Compound, System, Functional, Remark, Bader effective charge of carbon in the ground state [e], Bader charge of C with the core hole (hole charge included) [e], Change in adsorbate Bader electron population from the ground state to the core-hole state (overestimates electron transfer)
am-SiO₂ with a surface concentration of 4.1 Si-CH₃ moieties per nm², "C atom (in C7H6O; bonded to H, O and C, and to C of the surface) of reacted benzaldehyde (turned into C8H9O (with CH3 from the slab, on Si)), adsorbate coverage of 0.69 per nm²", r2SCAN on r2SCAN+rVV10 geometries, "one small patch, and a learned potential made the glass; other products may be lower", 0.54, -0.57, 0.60
"Mo(110), with half a layer of O in threefold hollows (2×1)", "C atom (bonded to O and 2 C, and to Mo of the surface) of intact adsorbed hexafluoroacetylacetone (enol), coverage 0.89 per nm²", r2SCAN on r2SCAN+rVV10 geometries, "at best metastable, as a reacted form is lower", 0.28, -0.53, 0.62